{"compound": "MoHfO4", "space_group": "#141", "method": "DFT (PBEsol)", "Voigt–Reuss–Hill shear modulus [GPa]": 132.1, "E_Hill [GPa]": 342.1, "elastic stiffness constant C11 [GPa]": 570.0, "elastic stiffness constant C12 [GPa]": 126.7, "elastic stiffness constant C13 [GPa]": 135.6, "elastic stiffness constant C33 [GPa]": 560.3}
{"compound": "AlRu4Ti2Hf", "space_group": "#47", "method": "MACE-MPA-0 (machine-learned potential)", "Voigt–Reuss–Hill shear modulus [GPa]": 111.9, "E_Hill [GPa]": 286.2, "alloy formation enthalpy from the Pmmm parent compounds Hf3Ru4Al and Ti3Ru4Al [meV atom⁻¹]": 29.21, "VRH Poisson's ratio": 0.279, "longitudinal wave velocity of the polycrystalline aggregate [km/s]": 6.113, "polycrystalline transverse sound velocity [km/s]": 3.384}
{"compound": "MnScSi", "space_group": "#62", "method": "MACE-MPA-0 (machine-learned potential)", "Voigt–Reuss–Hill shear modulus [GPa]": 51.75, "E_Hill [GPa]": 129.8, "VRH Poisson's ratio": 0.254, "longitudinal wave velocity of the polycrystalline aggregate [km/s]": 5.902, "polycrystalline transverse sound velocity [km/s]": 3.390, "elastic Debye temperature θD [K]": 447.4}
{"compound": "In3As2P", "space_group": "Cmc21", "method": "SOGGA", "Voigt–Reuss–Hill shear modulus [GPa]": 27.03, "E_Hill [GPa]": 70.57, "ω_max(Γ) of the simulation cell [cm^-1]": 319.1, "VRH Poisson's ratio": 0.306, "calculated Vickers hardness (empirical relation) [GPa]": 4.081, "longitudinal wave velocity of the polycrystalline aggregate [km/s]": 4.227}